Computed values

Within RPA, on RPBE's structures, the (11-20) surface plane of Ag3In2 (P-3m1) (remark: relaxed again to a volume 9% larger than its try's) is found to have an OH adsorption energy E_ads calculated within the random-phase approximation (RPA) of 0.03 eV.
The (111) surface plane of eta-Nb3Ni2Si was studied in RPA, on RPBE's structures, where its OH adsorption energy E_ads calculated within the random-phase approximation (RPA) equals -2.45 eV.
Within RPA, on RPBE's structures, the (311) surface plane of Re2Rh (Cmcm) (sites: 2) is found to have an OH adsorption energy E_ads calculated within the random-phase approximation (RPA) of -0.98 eV.
Within RPA, on RPBE's structures, the (010) surface of La2Pd4Al3 (Cmce) is found to have an OH adsorption energy E_ads calculated within the random-phase approximation (RPA) of -2.20 eV.
The (0001) surface plane of C14 Laves phase KAg2 was studied in RPA, on RPBE's structures (remark: relaxed again to a volume 13% larger than its try's), where its OH adsorption energy E_ads calculated within the random-phase approximation (RPA) equals -0.29 eV.
Within RPA, on RPBE's structures, the (100) surface plane of monoclinic RhBi2 (sites: 1) is found to have an OH adsorption energy E_ads calculated within the random-phase approximation (RPA) of 0.55 eV.
The (111) surface plane of NiRhAs (P4/nmm) was studied in RPA, on RPBE's structures, where its OH adsorption energy E_ads calculated within the random-phase approximation (RPA) equals -0.13 eV, its ΔE_O* (RPA) equals 0.59 eV and its atomic oxygen adsorption energy minus OH adsorption energy within the random-phase approximation (RPA) equals 0.72 eV.
The (001) surface plane of Pd5HgP (P4/mmm) was studied in RPA, on RPBE's structures, where its OH adsorption energy E_ads calculated within the random-phase approximation (RPA) equals 0.54 eV.
The (0001) surface plane of Sr2Rh3Zn (R-3m) was studied in RPA, on RPBE's structures, where its OH adsorption energy E_ads calculated within the random-phase approximation (RPA) equals -1.31 eV, its ΔE_O* (RPA) equals -0.98 eV and its atomic oxygen adsorption energy minus OH adsorption energy within the random-phase approximation (RPA) equals 0.34 eV.
Within RPA, on RPBE's structures, the (110) surface of Cu2TiAl (Fm-3m) (sites: 1) is found to have an OH adsorption energy E_ads calculated within the random-phase approximation (RPA) of -1.32 eV.